Computed values

gaseous Ru(PF3)4, name: tetrakis(trifluorophosphine)ruthenium / G0W0@ωB97X-D3(BJ)//ωB97X-D3(BJ) (remark: not checked against measurements) / EB of occupied level 13 (numbered from the HOMO, degenerate levels grouped): 17.9 eV / EB of occupied level 14 (numbered from the HOMO, degenerate levels grouped): 18.5 eV / EB of occupied level 15 (numbered from the HOMO, degenerate levels grouped): 19.2 eV / EB of occupied level 16 (numbered from the HOMO, degenerate levels grouped): 19.5 eV / EB of occupied level 17 (numbered from the HOMO, degenerate levels grouped): 20.0 eV / EB of occupied level 18 (numbered from the HOMO, degenerate levels grouped): 22.4 eV
gaseous RuCl3, name: ruthenium trichloride / G0W0@ωB97X-D3(BJ)//ωB97X-D3(BJ) (remark: not checked against measurements) / EB of occupied level 13 (numbered from the HOMO, degenerate levels grouped): 14.0 eV / EB of occupied level 14 (numbered from the HOMO, degenerate levels grouped): 14.0 eV / EB of occupied level 15 (numbered from the HOMO, degenerate levels grouped): 14.5 eV / EB of occupied level 16 (numbered from the HOMO, degenerate levels grouped): 15.2 eV / EB of occupied level 17 (numbered from the HOMO, degenerate levels grouped): 15.2 eV / EB of occupied level 18 (numbered from the HOMO, degenerate levels grouped): 25.1 eV
gaseous MoBr(CO)2, name: bromodicarbonylmolybdenum / G0W0@ωB97X-D3(BJ)//ωB97X-D3(BJ) (remark: not checked against measurements; a ground state's spin is unsure) / EB of occupied level 13 (numbered from the HOMO, degenerate levels grouped): 19.3 eV / EB of occupied level 14 (numbered from the HOMO, degenerate levels grouped): 19.5 eV / EB of occupied level 15 (numbered from the HOMO, degenerate levels grouped): 23.3 eV / EB of occupied level 16 (numbered from the HOMO, degenerate levels grouped): 35.1 eV
gaseous Pt(CO)2(NCMe), name: (acetonitrile)dicarbonylplatinum / G0W0@ωB97X-D3(BJ)//ωB97X-D3(BJ) (remark: not checked against measurements) / EB of occupied level 13 (numbered from the HOMO, degenerate levels grouped): 19.3 eV / EB of occupied level 14 (numbered from the HOMO, degenerate levels grouped): 19.5 eV / EB of occupied level 15 (numbered from the HOMO, degenerate levels grouped): 24.4 eV / EB of occupied level 16 (numbered from the HOMO, degenerate levels grouped): 28.3 eV / EB of occupied level 17 (numbered from the HOMO, degenerate levels grouped): 35.2 eV